Computed values

Sb_2 cluster adsorbed on Ag(111), most stable of the structures adsorbed flat
functional: r²SCAN+rVV10
smallest Sb-Sb separation within the cluster: 2.84 angstrom
shortest bond length to surface Ag: 2.75 angstrom
overall charge state of the cluster from Bader charge analysis: 0.08 e
total Hirshfeld spin moment of the cluster: 0.0 Bohr magnetons
adhesion energy from a single-point free-cluster reference at the supported geometry (positive if bound): 3.58 eV

cluster of 4 Sb atoms on pristine, unpassivated wurtzite ZnO(10-10), minimum-energy piled-up or vertical arrangement
functional: r²SCAN+rVV10
smallest Sb-Sb separation within the cluster: 2.82 angstrom
shortest bond length to surface O: 2.05 angstrom
overall charge state of the cluster from Bader charge analysis: 0.47 e
total Hirshfeld spin moment of the cluster: 0.0 Bohr magnetons
adhesion energy from a single-point free-cluster reference at the supported geometry (positive if bound): 3.07 eV